First-principles data

| crystal | symmetry | functional | result |
|---|---|---|---|
| ZrCrSi₂ | Pbam, no. 55 | r2SCAN | shear modulus of elasticity 112 GPa; modulus of elasticity 264 GPa; Poisson's ratio (μ) 0.18; mass density 5.47 g/cm^3; inverse volume compressibility 134 GPa; Ranganathan–Ostoja-Starzewski anisotropy index 0.06 |
| VCrAl | P3m1 | r2SCAN | vanadium 3d density of states at the Fermi energy per eV per vanadium atom 0.58; chromium 3d density of states at the Fermi energy per eV per chromium atom 0.44; aluminum 3p density of states at the Fermi energy per eV per aluminum atom 0.085 |
| HoIrGe₂ | Immm, no. 71 | r2SCAN | Drude plasma energy ħΩ_p 3.31 eV; square root of the mean-square Fermi velocity 5.36 ×10⁵ m/s; figure of merit ρ_0λ 25.7 ×10⁻¹⁶ Ω m²; minimum plasma frequency 2.36 eV; maximum plasma energy ħω_p 4.61 eV; ρλ product along the best axis 13.4 ×10⁻¹⁶ Ω m² |
| La2Te5 | Cmcm | r²SCAN+rVV10 | real part of the dielectric constant at a wavelength of 633 nm 1.6; imaginary part of the dielectric function at 633 nm 2.8 |
| Hf₂Ni₉Zn | P4/mmm, no. 123 | r2SCAN | hafnium 5d density of states at the Fermi energy per eV per hafnium atom 0.19; nickel 3d density of states at the Fermi energy per eV per nickel atom 0.42; zinc 3d density of states at the Fermi energy per eV per zinc atom 0.016 |
| CaMnF6 | C2/m | r²SCAN+U | mean combined spin moment of each Mn atom and the polarization it induces 3 μ_B |
| Ba₂MgSe₃ | Pnma, no. 62 | r²SCAN+rVV10 | hole effective mass along the c axis 0.67 mₑ; m_h* (∥ a) 1.3 mₑ; m_h* (∥ b) 3.4 mₑ |
| Mg₄AgGa₃ | Pmma, no. 51 | r2SCAN | formation energy from the elements -0.14 eV/atom |
| Pd5ZnSb | P4/mmm | r2SCAN | second-order elastic constant C11 198 GPa; second-order elastic constant C12 111 GPa; second-order elastic constant C13 141 GPa; second-order elastic constant C33 188 GPa; second-order elastic constant C44 78.8 GPa; second-order elastic constant C66 56.6 GPa |
| CsReF₈ | P4/nmm, no. 129 | r2SCAN | electron effective mass along the c axis 5.2 mₑ |
| AgB3O5 | Pna21 | r2SCAN | n(Ag 4d) per atom summed over filled states 9.9; centre of gravity of the occupied Ag 4d states with respect to the top of the valence band -1.51 eV; n(B 2p) per atom summed over filled states 1.1; centre of gravity of the occupied B 2p states with respect to the top of the valence band -6.25 eV; n(O 2p) per atom summed over filled states 4.9; centre of gravity of the occupied O 2p states with respect to the top of the valence band -4.34 eV |
| Tutton salt Rb₂Zn(SeO₄)₂·6H₂O | - | r2SCAN | Pugh's ratio B/G 2.73; longitudinal sound velocity 3.66 km/s; transverse speed of sound 1.82 km/s; Debye velocity 2.04 km/s; Debye temperature θ_D 268 K; minimum lattice thermal conductivity 0.79 W/(m·K) |